DFT results

Task: estimate the GGA-PBEsol result for wurtzite AlN alloyed with La at 4.17% of the cation sites (stress-free, one Al46La2N48 SQS, homogeneous ferroelectric reversal along the path through the layered-hexagonal nonpolar reference) (remark: the same calculation in r2SCAN+rVV10 missed its lab check; real films switch at far lower fields).
Answer: intrinsic coercive field for forward switching, from the steepest slope of the energy path 28.2 MV/cm and intrinsic coercive field from the maximum slope of the switching path, backward 28.3 MV/cm

Task: estimate the RPBE on rescaled r2SCAN geometries result for a free-standing 0.31 nm thick (111) film of NiSi2 (nickel disilicide) [Fm-3m] (atomic layers: 3, termination: Si on Ni (both faces), unrelaxed first interlayer spacing: 0.78 Å, temperature: 300 K, current direction: [1-21]) (remark: not checked against measurements).
Answer: width-normalized ballistic conductance 4.18 G₀/nm, ballistic conductance per unit cross-sectional area 1.03 ×10¹⁵ S/m², ballistic conductance per unit area relative to bulk 1.65 and conductivity normalised by its bulk value at the same constant τ 1.60

Q: What does GGA-PBEsol give for the band of the N-C stretch of CH3 bonded to N (mixed with the N-C stretch of CH2 bonded to C and N; skeletal bend at Hf bonded to five N; the highest in wavenumber of 3 such; one mode per cell) at the reacting site after the step N-H* + Hf(NEtMe)4 → N-Hf(NEtMe)3* + HNEtMe on AlN(10-10), with one NH2 on each top Al and one H on each top N (0.9 nm² cell) (remark: the product may have lower forms)?
A: The mean length of the bonds involved in the stretch is 1.448 Å.

Task: estimate the GGA-PBEsol result for ZrO2 in the monoclinic P21/c phase with cation-site fractions of 6.25% Y and 6.25% Gd and a compensating O-site vacancy fraction of 3.12% (fully relaxed, single Zr28Y2Gd2O62 SQS) (remark: not checked against measurements).
Answer: mean high-frequency relative permittivity 5.12